compound	space group	case	method	remark	result
amorphous multicomponent oxide with In, Ga and Zn cations in a mole ratio of 1:3:2	-	O atom (bonded to 1 In and 2 Ga at 1.83 to 2.12 Å), melt-quench model no. 8, without defects	r²SCAN with semicore states	such values missed their lab check; a learned potential made the glass	¹⁷O C_Q 4.94 MHz
(001) TiO2/ZrO2 SL (anatase)	-	5/1 stacking of cation planes, stress-free, space group C2, ideal anatase axes with a ≤ b	PBEsol on r²SCAN+rVV10 geometries	not checked against measurements	average a-axis dynamical effective charge of oxygen -3.17 e; mean Born effective charge Z*bb of O -3.17 e; mean O Born charge Z* parallel to the c axis -2.77 e
Si-decorated Σ3(111)/[1-10] coherent twin GB in fcc-Al	-	occupying Al lattice sites, 2.89 solutes per nm²	r²SCAN + Landauer transport	this method missed its lab check on pure metals' clean boundaries; the solute hardly binds there; the solute's site lies off the boundary plane; may not be converged	increase in resistance-area product over the clean boundary 0.086 fΩ m²; specific resistance 0.222 fΩ m²; 1 − T̄ (T̄ = mean electron transmission probability) 23.7 %; G/A (Landauer) 1.067 ×10¹⁵ S/m²
the reaction Ir(CH2CHCH2)3* → Ir(CH2CHCH2)2* + CH2CHCH2* on Ir(211) precovered with 7.7 O per nm²	-	1.82 nm² cell	harmonic transition-state theory on RPBE//rev-vdW-DF2	may be too fast, as any rise to the separated fragments isn't counted	log10 of the rate constant of the forward reaction in s⁻¹ at 200 °C -12.2; log10 of the rate constant of the forward reaction in s⁻¹ at 300 °C -8.0; log10 of the rate constant of the forward reaction in s⁻¹ at 400 °C -5.0; log10 of the reactive sticking coefficient at 300 °C, neglecting site blocking by the layer -27.2
Si(100)-(2×1):F with F–Si–Si–F dimers	-	C atom (in C4H10Al; bonded to 2 H, C and Al; one of 2 alike) of reacted AlEt3 (split into C4H10AlF (with F from the slab, on F) and C2H5 (on Si)), at a coverage of 0.85/nm²	HSE06 ΔSCF on r²SCAN+rVV10 geometries	its lab check passed, but had no case like this; other products may be lower	C 1s core ionization energy (relative to the vacuum level of the surface with no adsorbate, calibrated using one experimental peak) 289.00 eV
gas-phase ligand exchange Ta((CH3)3CN)(N(CH3)2)3 + SiH2Cl2 → Ta((CH3)3CN)(N(CH3)2)2Cl + SiH2ClN(CH3)2	-	-	ωB97X-D3(BJ)	-	r(Ta–Cl) for the bond formed in the first product 2.35 Å; first-product Mayer bond order for the newly created Ta–Cl bond 1.00; q_Ta (Hirshfeld, product 1) 0.64 e; Si-N distance (new bond, second product) 1.70 Å; MBO(Si–N) for the new bond in the second product 1.21; Hirshfeld atomic charge of Si in the second reaction product 0.36 e
amorphous multicomponent oxide with In, Ga and Zn cations in a mole ratio of 1:3:6	-	O atom (neighbours Zn at 1.97 Å (which has 4 O), Zn at 2.04 Å (4 O), In at 2.09 Å (5 O), In at 2.33 Å (6 O); 2.45 Å from the defect) at an O vacancy (charge 0; the missing O was bonded to 1 Ga and 3 Zn; nearest metals Ga at 1.4 Å, Zn at 1.7 Å, Zn at 1.8 Å, Zn at 2.5 Å and Zn at 3.5 Å), spectral broadening 1 eV, measured ZnO peak used as the energy calibration standard	r²SCAN with half a core hole	such values missed their lab check; a learned potential made the glass	O K-edge onset energy (σ = 0.25 Mb) 531.36 eV; O K-edge XAS centroid (528–548 eV) 538.53 eV; 1st peak energy in O K-XANES (of 3 peaks) 533.2 eV; absorption peak position E_peak at the O K edge (peak 2 of 3) 538.6 eV; O K-edge absorption peak energy (3rd of 3 peaks) 541.2 eV
ordered In0.25Al0.75P	#215	Ir at the In position (Ir_In), ordered alloy, elemental reference states for all atomic chemical potentials	HSE06	a hybrid suits this metal reservoir poorly; not checked against measurements	formation energy at the VBM for charge state -2 5.67 eV
iridium oxide	#136	(101) face, rutile form, slab 15.5 Å thick, relaxed with (1×1) periodicity, cleavage between atomic layers separated by 0.99 Å, top and bottom terminated by O, for the iridium lying 0.76 Å deeper than the outermost atom	r2SCAN	-	vertical shift from the bulk lattice site (positive towards the vacuum) -0.03 Å; lateral displacement relative to the bulk-terminated position 0.12 Å; Bader effective charge Q 1.73 e; d_min(Ir-O) 1.876 Å
diffusion of subsurface H toward the Al-terminated NiAl(100) surface	-	1.5 at./nm² of H, subsurface-to-surface migration between the most stable sites, starting depth up to 2.15 Å	BEEF-vdW on rescaled rev-vdW-DF2 geometries	not checked against measurements	overall activation energy (no ZPE) 0.08 eV
reaction Ru(C6H6)(chd)* → Ru(cyclo[CCHCHCHCHCH])(chd)* + H* on Ru(10-15) precovered with 1.2 chd per nm²	-	1.69 nm² cell, chd: 1,3-cyclohexadiene	rev-vdW-DF2	this method missed its lab check on clean surfaces' barriers; an adsorbate's ring lies on the surface, and has nearly left its metal	ETS − EIS, with the adsorbed reactant as initial state 0.67 eV
amorphous indium gallium oxide with an atomic In:Ga ratio of 2:1	-	O atom (bonded to 3 In and 1 Ga; 3.09 Å from the defect) at an O vacancy (charge +2; the missing O was bonded to 2 In and 1 Ga; nearest metals Ga at 2.6 Å, In at 2.6 Å, In at 2.8 Å, In at 3.2 Å and In at 3.4 Å)	LAK on r²SCAN geometries	such values missed their lab check; a learned potential made the glass; includes a lasting rearrangement of the glass	¹⁷O C_Q 3.03 MHz
aqueous cleavage of the Si-O bond of Si(OSi(OH)3)2(OH)-OSi(OH)3 (a cluster model of SiO2) by H3PO4	-	3 additional explicit H₂O, etchant at 1 mol L⁻¹, associative reaction path	ωB97M-V/SMD//B3LYP-D4	this method missed its lab check	overall free-energy barrier ΔG‡ (25 °C, largest climb from the reactants or any earlier minimum) 66.4 kJ/mol; log10(k_Eyring/s⁻¹) per bond at 25 °C with 1 mol/L etchant 1.2; Eyring log(k2/M⁻¹ s⁻¹) per bond at 25 °C and infinite dilution 1.2
hydroxylated rutile SnO2(110), with 4.7 terminal OH and 4.7 bridging OH per nm²	-	ordered monolayer of the silanetriol C12H28O3Si (O-H* + R-Si(OH)3 → O-Si(OH)2R* + H2O, R = dodecyl), 4.66 molecules per nm², 2 per cell	optB88-vdW on rev-vdW-DF2 geometries	this kind of calculation missed its lab check; sensitive to the slab's thickness; such changes were mostly too negative; the silanes aren't cross-linked; includes a rearrangement of the surface	work function shift relative to the uncoated surface, from the vacuum potential step in the absence of band bending 0.08 eV
rhombohedral yttrium oxyfluoride	-	As at the O position (As_O)	HSE06	the host's gap may be too narrow; not checked against measurements	(5+/3+) thermodynamic transition level above the valence band edge 2.69 eV; (5+/3+) thermodynamic transition level below the conduction band edge 3.95 eV; (3+/+) thermodynamic transition level above the valence band edge 3.11 eV; (3+/+) thermodynamic transition level below the conduction band edge 3.53 eV
Si0.5Ge0.5(100)-(2×1), with one H on each dimer atom	-	C atom (in C2H2; bonded to H and C, and to Si of the surface) of reacted C2H2 (inserted into a surface Ge-Si bond), coverage 0.82 per nm²	r²SCAN+rVV10	one random arrangement of the alloy; other products may be lower	r(C-H) 1.09 Å; internuclear distance of the carbon-carbon bond 1.34 Å; distance from adsorbate C to the bonded surface Si atom 1.87 Å; height relative to the topmost heavy atom of the surface before adsorption 1.5 Å
adsorbed OH on the mixed Ru/Si-terminated (110) surface of CsCl-type RuSi with a precoverage of 12.3 Si atoms per nm²	-	supercell area of 0.97 nm²	rev-vdW-DF2	-	net atoms-in-molecules (AIM) charge of the adsorbate -0.87 e; work function shift upon adsorption -0.55 eV; largest harmonic frequency of the adsorbed species 3574 cm^-1
ordered Hf0.5Zr0.5O2	#7	Ta–Al complex (Ta_Hf–Al_Hf), polar orthorhombic phase, Hf and Zr in alternate (001) planes, charge +1, spin 1/2, about C1 symmetry, nucleus: Ta with 7 O at 1.92 to 2.28 Å, part of the defect, 4.18 Å from the atom with the most spin	HSE06	transition-metal guests' couplings missed their lab check; the PAW potential made test molecules' isotropic parts too large; the isotropic part lacks core polarization; in a test radical the isotropic part was over 25% off the all-electron value	¹⁸¹Ta isotropic hyperfine constant a -0.09 MHz
an adlayer of CuCp on Al/Cu-terminated θ-CuAl2(101)	-	1.88 nm² cell	optB88-vdW//rev-vdW-DF2	not checked against measurements; at best metastable in rev-vdW-DF2	ΔEf per adsorbate at 1.6 nm^-2 vs. Cu(s), CH4(g), H2(g), mean 5.21 eV; ΔEf per adsorbate at 2.1 nm^-2 vs. Cu(s), CH4(g), H2(g), mean 5.23 eV; ΔEf per adsorbate at 3.7 nm^-2 vs. Cu(s), CH4(g), H2(g), mean 5.42 eV
tantalum diboride	#191	Be interstitial migration	PBEsol on r²SCAN geometries	not checked against measurements	migration energy for three-dimensional diffusion 1.98 eV; dissolution energy of Be at the rate-limiting saddle point (reference: bulk beryllium) 6.97 eV; true interstitial energy above the ground-state configuration on a host lattice site 1.44 eV; migration barrier for purely interstitial diffusion, without occupying a host lattice site 0.54 eV
the aqueous cleavage of the Zr-O bond of Zr(OH)3-OZr(OH)3 (a cluster model of ZrO2) by HF2⁻	-	4 further explicit waters, etchant at 1 mol/L, a path on which the metal first binds the new group	r²SCAN-D4/SMD//B3LYP-D4	this method missed its lab check; the metal has fewer neighbors than in many solids, so may react far more easily than its film; the metal may hold too few waters; ωB97M-V's barriers on metals are below measured ones; forms with a further bridge, which can be much lower, were left out	overall free-energy barrier ΔG‡ (25 °C, largest climb from the reactants or any earlier minimum) 48.6 kJ/mol; log10(k_Eyring/s⁻¹) per bond at 25 °C with 1 mol/L etchant 4.3
a C vacancy with added H near the interface of nitrided SiO2 on the polar faces of 4H-SiC	-	3.8 Å into the 4H-SiC from interface 1, the Si face, (0001), of 4H-SiC against nitrided SiO2	HISS	one site in one model; the same calculation in HSE06 missed its lab check	trap energy ET − EV for the +3/+1 transition, with EV of 4H-SiC 1.04 eV; trap energy ET − EV for the +1/0 transition, with EV of 4H-SiC 2.20 eV
amorphous In-Ga-Zn oxide (In:Ga:Zn = 2:1:2)	-	Zn atom (bonded to 4 O; 3.78 Å from the defect) at an O vacancy holding one H (charge -1; as H on metal; the missing O was bonded to 2 In and 1 Ga; nearest metals Ga at 1.6 Å, In at 1.6 Å, In at 2.8 Å, Ga at 3.2 Å and Zn at 3.5 Å)	HSE06 on r²SCAN geometries	such values missed their lab check; a learned potential made the glass; it may ionize in a larger cell; metals trap two of the electrons, and in HSE06 such forms are almost never as stable as charge +1	⁶⁷Zn quadrupolar coupling constant C_Q -20.2 MHz
Si-N bond-breaking reaction in wet etching of silicon nitride (modeled as a Si(NHSiH3)(NH2)2-NHSiH3 cluster) by aqueous OH⁻ with N(CH3)4⁺	-	3 extra explicit H2O, [preassociated etchant] = 1 M, associative mechanism	ωB97M-V/SMD//B3LYP-D4	this method missed its lab check; ωB97M-V's Si-N barriers are far below those from measured etch rates	gas-phase electronic term ΔE‡_gas of the Gibbs energy of activation at 25 °C -38.9 kJ/mol; continuum solvation contribution to the Gibbs energy of activation at 25 °C 21.5 kJ/mol; contribution of the zero-point energy change to the free energy of activation at 25 °C 9.3 kJ/mol; thermal enthalpy contribution to ΔG‡ at 25 °C -4.1 kJ/mol; activation entropy term −TΔS‡ at 25 °C 66.3 kJ/mol
a-HfO2 with OH coverage of 6.7 nm⁻²	-	C atom (bonded to 3 H and C; one of 3 alike) of intact adsorbed tBuNH2, at a coverage of 0.84/nm²	r²SCAN ΔSCF on r²SCAN+rVV10 geometries	its lab check passed, but had no case like this; one small patch, and a learned potential made the glass	C 1s core ionization energy (relative to the vacuum level of the surface with no adsorbate, calibrated using one experimental peak) 289.52 eV
amorphous In-Ga-Zn oxide (In:Ga:Zn = 1:4:1)	-	O atom (bonded to 1 In and 2 Ga; 3.11 Å from the defect) at interstitial H (charge +1; as a hydroxyl; nearest metals Ga at 2.3 Å, Ga at 2.4 Å, Ga at 2.7 Å, Ga at 3.0 Å and Ga at 3.0 Å)	r2SCAN	not checked against measurements; a learned potential made the glass; without the cell's charged background, about 0.2 eV higher per unit of positive charge; with the core hole its sign may differ	ΔEB(O 1s, initial state) with respect to the pristine-film O average -0.22 eV; O 1s binding energy shift in the initial-state approximation, relative to the same atom without the defect 0.04 eV
threefold-coordinated Si (three Si neighbours) with added OH, close to the interface of HfSiO4 on Si(001)	-	depth 0.7 Å in the Si, upper (001) face against HfSiO4, interface 1	HSE06	one site in one model; shallow levels aren't counted; a lower structure may be missing; its depth differs with its charge	most stable charge state over the full Si bandgap 0.00 e
the gas-phase oxidative addition Rh(EtCp) + CH3CH2I → Rh(C2H5)(EtCp)I	-	-	ωB97X-D3(BJ)	-	entropy change from separated reactants to the triplet-path TS at 298 K and 1 bar -182.8 J/(mol K); ZPE(TS) − ZPE(separated reactants) for the triplet channel -1.0 kJ/mol
shorted capacitor of monoclinic (P21/c) Hf0.5Zr0.5O2 (001) between Ni(001) electrodes	-	8 cation planes thick, ordered alloy, clamped to the polar phase's lattice, twofold axis a along the polar phase's long axis, fcc Ni strained to fit the film, abrupt single-domain model, at the wider of its two interfaces	r²SCAN+rVV10	not checked against measurements	number of contacts from film O to electrode Ni, normalized by interface area 11.4 per nm²; minimum d(O–Ni) across the interface (film O, electrode Ni) 1.93 Å; mean separation of film O and electrode Ni atoms in contact across the interface 1.97 Å; number of contacts from film Hf to electrode Ni, normalized by interface area 17.0 per nm²; minimum d(Hf–Ni) across the interface (film Hf, electrode Ni) 2.60 Å; mean separation of film Hf and electrode Ni atoms in contact across the interface 3.16 Å
HfF4 (amorphous)	-	reaction Hf* + 4 F* + 3 CH3OH(g) → Hf vacancy + HfF(OCH3)3(g) + 3 HF(g) at a top Hf atom (originally bonded to 6 F), 1.39 nm² supercell	rev-vdW-DF2//r²SCAN+rVV10	r2SCAN+rVV10 missed its lab check on which materials etch; one site of one small amorphous model	overall reaction energy per atom removed 3.46 eV
PdAl	P213	O at a vacancy of Pd near Pd on Al's site	r2SCAN	another form has nearly the same energy	relaxation volume V_rel calculated with a supercell of 216 lattice sites 2.0 Å3; shortest defect–Al distance 1.84 Å; Bader charge on the O point-defect atom -1.76 e
MgAl2O4 in the amorphous state	-	reaction Mg-O + HF → Mg-F + H-O of one molecule with one Mg-O bond, one Mg–O bond (2.01 Å, chosen for a low saddle-point energy), Mg under attack 5-fold coordinated by O, leaving O shared by 2 Al and 1 Mg at 98° and 151° to the bond	PBE0-D3(BJ) on r²SCAN+rVV10 geometries	not checked against measurements; a learned potential made the glass; other bonds change too; the search is unsure in glasses with a metal	pre-reactive complex energy relative to the separated reactants (free molecule and empty glass) -0.48 eV